Simulation summary

a mean-field microkinetic model on RPBE//rev-vdW-DF2 (worse than guessing on published processes) gives IrH(PF3)4 + O2 + NH3 thermal ALD of Ir on an Ir(111) substrate, reactants dosed in the order listed (doses: 10 Pa for 2 s then 100 Pa for 10 s then 100 Pa for 10 s, with 5 s purges) (remark: this model missed its lab check; etching; that may be false, as this functional puts deposition too far uphill; not yet steady; etching may be this functional's error) a net Ir growth per cycle (200 °C) of -260 atoms/nm².